First-principles data

Crystal & Space group & Method & Remark & Calculated absorption threshold measured from the band-gap energy [eV] & E_onset (direct absorption, α = 10/μm) [eV] & Direct contribution to the absorption coefficient at 589 nm [per μm] & Photovoltaic efficiency limit of a 0.5 μm film from direct optical transitions [%] \\
\hline
BrClTi & Pmn2₁ & r²SCAN+U+rVV10 shifted to the HSE06 gap & - & 0.10 & 2.85 & 0.00 & 6.7 \\
CoRbRhS₃ & P2₁/m & r²SCAN shifted to the HSE06 gap & - & 0.09 & 2.28 & 0.00 & 16.7 \\
BiCl₇Tl₄ & C2/m & r²SCAN+rVV10 shifted to the HSE06 gap & - & 0.34 & 2.90 & 0.00 & 7.6 \\
Ag₂S₃Si & P2₁/c & r²SCAN shifted to the HSE06 gap & - & 0.38 & 3.81 & 0.00 & 5.0 \\
Ag₂BaSSiTe₃ & Cm & r²SCAN+rVV10 shifted to the HSE06 gap & - & 0.99 & 2.81 & 0.44 & 10.8 \\
Bi₂OS₂ & C2/m & r²SCAN shifted to the HSE06 gap + SOC & - & 0.13 & 2.41 & 5.3 & 26.7 \\
Ag₂BaS₂ & Pnma & r²SCAN shifted to the HSE06 gap & - & 0.08 & 2.55 & 5.9 & 29.4 \\
Ce₂K₃PuSe₆ & C2/m & r²SCAN+rVV10 shifted to the HSE06 gap & - & 0.42 & 4.26 & 0.00 & 2.9 \\
Nd2CoMnO6 & P21/c & r²SCAN+U shifted to the HSE06 gap & 4f levels left out & 0.53 & 3.03 & 0.00 & 3.7 \\
CsNaRhCl6 & P312 & r²SCAN+rVV10 shifted to the HSE06 gap & - & 0.17 & 1.56 & 3.3 & 24.2 \\
As₂ClIPb₄S₆ & Pmn2₁ & r²SCAN shifted to the HSE06 gap + SOC & - & 0.12 & 2.74 & 0.00 & 15.6 \\
UICl2 & Cmcm & r²SCAN+rVV10 shifted to the HSE06 gap & - & 0.17 & 2.72 & 0.00 & 13.7 \\
RuAl2 & Fddd & r²SCAN shifted to the HSE06 gap & - & 1.15 & 1.83 & 54 & 5.8 \\
NaPu₂Rb₃Se₆ & C2/m & r²SCAN+rVV10 shifted to the HSE06 gap & - & 0.07 & 2.11 & 9.4 & 29.4 \\
CeCl₆Cu₂ & R3 & r²SCAN+rVV10 shifted to the HSE06 gap & - & 0.10 & 1.90 & 21 & 24.2 \\
LaSe₂Tl & R-3m & r²SCAN+rVV10 shifted to the HSE06 gap & - & 0.68 & 3.40 & 0.00 & 5.5 \\